When the (321) surface of TiAl12 in I4/m is calculated with r2SCAN meta-GGA, the E_ad (intact N2, r2SCAN) is -0.65 eV.

We ran r2SCAN meta-GGA on Ni3InN in P63/mmc and found that its E_f is 0.11 eV/atom.

When bismuth nickel palladium telluride (Bi4NiPd8Te6) in P3m1 is calculated with r2SCAN meta-GGA, the E_f is -0.31 eV/atom.

When the (01-12) surface plane of iron zinc carbide (Fe3ZnC) in R-3m is calculated with r2SCAN meta-GGA, the E_surf is 2.45 J/m².

When strontium niobium selenide (SrNb2Se4) in Cmm2 is calculated with r²SCAN+rVV10, the net magnetic moment μ is 0.00 μ_B/atom.

When francium cesium sulfide (FrCsS) in P4/nmm is calculated with rev-vdW-DF2, the ρ_calc is 4.74 g/cm³ and the E_hull (compound itself excluded from the hull) is 15 meV per atom.

We ran HSE06 hybrid DFT on OsAsP in Pmn21 and found that its calculated energy band gap is 1.15 eV.

We ran HSE06 hybrid DFT on mercury tin selenide (Hg2SnSe4) in I-4 and found that its calculated smallest direct band-gap energy E_g,dir is 1.01 eV and its calculated E_g^SOC is 0.87 eV.

We ran RPBE on the (20-1) surface plane of indium selenide (In5Se) in C2/m (remark: on the In side of (20−1), next to In) and found that its DFT-RPBE CO2 dissociation barrier starting from the gas-phase molecule is 1.6 eV and its RPBE energy of the CO2 dissociation transition state relative to the gas-phase molecule and clean surface is 1.60 eV.

When the (010) surface of beta-WB in Cmcm is calculated with DFT (PBEsol), the E_surf is 2.93 J/m².

We ran r²SCAN+rVV10 on the (51-2) surface plane of potassium scandium oxide (KSc3O5) in C2/m and found that its E_surf is 0.98 J/m².

When scandium tungstate in P213 is calculated with r2SCAN meta-GGA, the net magnetic moment μ is 0.00 μ_B/atom.

We ran r2SCAN meta-GGA on the Ga-Al compound Ga2Al7 in R-3m and found that its net magnetic moment μ is 0.00 μ_B/atom.

When lanthanum neodymium oxide (La4Nd2O9) in P-3m1 is calculated with r2SCAN meta-GGA, the E_f is -3.65 eV/atom.

When Li2HfCl6 in R-3 is calculated with HSE06+D3, the net magnetic moment μ is 0.00 μ_B/atom.

We ran DFT (PBEsol) on lutetium iridium boride (LuIr2B2) in I4/mmm and found that its B_0 is 186 GPa.

We ran RPBE on the (110) surface plane of Sc-Ti-Ru-Bi compound ScTi2Ru4Bi in I4/mmm and found that its ΔE_ads of undissociated N2 at the RPBE level is -1.02 eV.

We ran r2SCAN meta-GGA on radium magnesium silicide (RaMgSi) in P4/nmm and found that its mean atomic volume is 30.0 Å^3/atom.

When BeSiAs2 in Pmc21 is calculated with HSE06 hybrid DFT, the calculated smallest direct band-gap energy E_g,dir is 1.54 eV.

When In4B9N13 in P-6m2 is calculated with r2SCAN meta-GGA, the E_f is -0.91 eV/atom.

When tantalum molybdenum carbide (Ta2MoC3) in I4/mmm is calculated with r2SCAN meta-GGA, the net magnetic moment μ is 0.00 μ_B/atom.

When the (0001) surface plane of Re2MnNi4As4TeO26 in P3 is calculated with HSE06, as a correction to r²SCAN+U+rVV10, the HSE06 ionization potential is 9.86 eV and the depth of the HSE06 conduction band edge below the vacuum level at the most stable surface is 6.36 eV.

When LuV30C30H in R-3 is calculated with r2SCAN meta-GGA, the shear modulus is 205 GPa and the modulus of elasticity is 499 GPa.

We ran rev-vdW-DF2 on neodymium yttrium carbide (NdYC) in R-3m and found that its ρ_calc is 5.68 g/cm³, its E_hull (compound itself excluded from the hull) is 27 meV per atom and its total DOS at the Fermi energy is 0.79 per eV per atom.